Computed values

wurtzite AlAs
functional: PBE+D3(BJ)
G_Hill: 39.67 GPa
Hill-averaged Young's modulus: 100.6 GPa
energy difference ΔE with respect to the Pa-3 phase: -117.3 meV per atom
νH: 0.268
empirically estimated Vickers hardness: 5.990 GPa
measured: AlAs (F-43m): shear modulus 44 GPa, Young's modulus 116 GPa; AlAs (zincblende, F-43m): Poisson's ratio 0.3, hardness 505 kgf/mm²

IrAgCuAl9 (space group P4mm, tetragonal), +2.25% biaxial strain in the (001) plane
functional: PBEsol
D(E) averaged from about 0.4 eV below to about 0.4 eV above EF: 0.354 states/eV per atom
mean in-plane stress σ∥ (positive = tensile): 3.897 GPa

GeSi2 (space group P3m1, trigonal)
functional: GFN1-xTB (tight binding)
G_Hill: 42.07 GPa
Hill-averaged Young's modulus: 107.4 GPa
C11: 142.6 GPa
C12: 52.53 GPa
C13: 45.31 GPa
C33: 149.6 GPa

zabuyelite (Li2CO3) (space group C2/c)
functional: PBE+D4
remark: doubtful
mh* (harmonic average over directions): 5.862 mₑ